First-principles data

r2SCAN-D4//ωB97X-D3(BJ) run on gas-phase dissociative ionization e⁻ + Al(SiMe3)Cl → Al(SiMe3)⁺ + Cl + 2 e⁻ (remark: not checked against measurements) finished: thermodynamic threshold energy at 0 K = 10.70 eV
B2GP-PLYP-D3(BJ)//ωB97X-D3(BJ) run on gas-phase ion-pair formation e⁻ + InMe2(OtBu) → InMe(OtBu)⁺ + CH3⁻ + e⁻ (remark: not checked against measurements) finished: thermodynamic threshold energy at 0 K = 8.86 eV
CCSD(T)//ωB97X-D3(BJ) run on electron-induced dipolar dissociation of gaseous In(NH2)3 into In(NH2)2⁺ and NH2⁻ (remark: not checked against measurements) finished: thermodynamic threshold energy at 0 K = 9.06 eV
B2GP-PLYP-D3(BJ)//ωB97X-D3(BJ) run on RhF(CO)2⁻ formation from gaseous RhF(CO)3 by electron-induced dipolar dissociation with loss of CO⁺ (remark: not checked against measurements) finished: thermodynamic threshold energy at 0 K = 13.10 eV